Calculated properties

Compound	Case	Theory	Remark	Molecular adsorption energy (negative if bound) [eV]
methylated amorphous SiO2 (a model of SiOCH), with 2.8 Si-CH3 and 1.4 OH per nm²	RuO4 adsorbed on a full inhibitor layer of methanesulfonic acid (bound by MeSO3H + OH* → CH3SO3* + H2O; 0.7 per nm²), 1.45 nm² cell	ωB97M-V//r2SCAN+rVV10	not checked against measurements; one patch of a glass that a learned potential made; the slab may have a lower form	-0.47